Simulation summary

compound; symmetry; case; method; remark; result
211 MAX phase vanadium aluminium carbide; -; copper on the aluminum site, with 12.5% copper; PBEsol; -; mean density of states in a window of roughly ±0.4 eV centred on EF 0.560 states/eV per atom
CoNi6Ge4; P3m1; neutral Ge interstitial, 33-atom cell; PBEsol; doubtful: the average over energy may be far from the value at the Fermi level itself, and can even change the other way; mean density of states in a window of roughly ±0.4 eV centred on EF 0.545 states/eV per atom
Mg12In3Bi; P4/mmm, #123; neutral bismuth-on-magnesium antisite defect (site 5 of 5), 32-site supercell; HSE06; doubtful; mean density of states in a window of roughly ±0.4 eV centred on EF 0.330 states/eV per atom
Co3PdNi3; R3, #146; neutral palladium vacancy, 28-site supercell; r2SCAN+rVV10; -; "mean density of states in a window of roughly ±0.4 eV centred on EF 0.998 states/eV per atom; DOS spin polarization near EF -73.02 %; total magnetization of the cell 32.41 μ_B; largest local spin magnetic moment μ_spin 2.059 μ_B"
BaYZn2Ge2; P63/mmc; Ag substituting for Zn, 1 in 12; r2SCAN; -; mean density of states in a window of roughly ±0.4 eV centred on EF 0.470 states/eV per atom
Au2SiSb5Se6; Cm; far pair; r2SCAN; -; mean density of states in a window of roughly ±0.4 eV centred on EF 0.305 states/eV per atom
La3Pd4; R-3, #148; neutral palladium vacancy (site 1 of 3), 28-site supercell; vdW-DF2; -; mean density of states in a window of roughly ±0.4 eV centred on EF 0.672 states/eV per atom
Ca3Ni2Sn4; C2/m, #12; aluminum on the tin site (9-fold site), 1 in every 16 substituted; PBEsol; -; mean density of states in a window of roughly ±0.4 eV centred on EF 0.524 states/eV per atom
Y3Zn2Al3; Cmcm; -; OFR2; -; mean density of states in a window of roughly ±0.4 eV centred on EF 0.674 states/eV per atom
LaFeSn3; I4mm; Co substituting for Fe, 1 in 5; revTPSS; -; mean density of states in a window of roughly ±0.4 eV centred on EF 0.557 states/eV per atom
Ta4W3; R-3m, #166; niobium on the tantalum site (next to 5 Ta and 3 W), 1 in every 16 substituted; mBEEF; -; mean density of states in a window of roughly ±0.4 eV centred on EF 0.842 states/eV per atom
CoAg2Cu; Cm; Zn substituting for Cu, 1 in 9; LDA; -; "mean density of states in a window of roughly ±0.4 eV centred on EF 0.791 states/eV per atom; DOS spin polarization near EF -60.84 %; total magnetization of the cell 14.36 μ_B; largest local spin magnetic moment μ_spin 1.654 μ_B"